Computed values

r²SCAN ΔSCF on r²SCAN+rVV10 geometries predicts that an N atom (in C11H24HfN3; bonded to H, 2 C and Hf; donating an H bond to O) of reacted HfCp(NMe2)3 (turned into C11H24HfN3 (with H from the slab, on O)) on amorphous SiO2 with 4.1 OH groups/nm² (at a coverage of 0.69/nm²) (remark: its lab check passed, but had no case like this; one small patch, and a learned potential made the glass; the surface is metastable, as it has a lower form; other products may be lower) has a core-level N 1s binding energy (from the vacuum level of the adsorbate-free surface, calibrated to one measured line) of 405.05 eV. PBEsol ΔSCF on r²SCAN+rVV10 geometries gives an N atom (in H7HfIN3Si; bonded to H, Si and Hf) of the adsorbed product of the step Hf-N-H* + SiH2I2 → Hf-N-SiH2I* + HI (earlier: HfCl4 binds at N-H and loses Cl as HCl, then NH3 replaces the grafted group's Cl with NH2, releasing HCl (three times)) on Si3N4(0001) (β phase, NH2: 6.0 nm⁻², NH: 6.0 nm⁻²) (at a coverage of 0.67/nm²) (remark: its lab check passed, but had no case like this; the product may have lower forms) a core-level N 1s binding energy (from the vacuum level of the adsorbate-free surface, calibrated to one measured line) of 400.99 eV and a core-level N 1s binding-energy shift (relative to the substrate's own line) of 0.44 eV. LAK ΔSCF on r²SCAN geometries predicts that an N atom (bonded to 1 C at 1.32 Å, 2 Ti at 2.05 to 2.10 Å and 1 Hf at 2.28 Å; bonded to the added C; 1.2 Å outside the electrode's outer plane) at interstitial C (in the electrode's outer plane) in a stack of TiN(001)/amorphous HfO2/TiN(001) with an excess of 5.2 O atoms nm⁻² (remark: atoms' shifts narrowly missed their lab check; one small model of the interface; the stack has a lower, rebuilt form; includes a wider rearrangement of the stack; atoms move off their sites) has a core-level N 1s binding energy (from the Fermi level, calibrated to one measured line) of 396.88 eV and a core-level N 1s binding-energy shift (relative to the mean line inside the electrode without the defect) of -0.36 eV. r²SCAN ΔSCF on r²SCAN+rVV10 geometries gives a surface N atom (bonded to 6 Ti; 2.2 Å below the surface's top heavy atom; one of 13 alike) of pristine TiN (100) facet (remark: its lab check passed, but had no case like this) a core-level N 1s binding energy (from the Fermi level, calibrated to one measured line) of 397.44 eV, a core-level N 1s binding-energy shift (relative to the substrate's own line) of 0.22 eV, an initial-state part of the N 1s shift (relative to the substrate's own line) of 0.18 eV and a final-state (screening) part of the N 1s shift (relative to the substrate's own line) of 0.04 eV.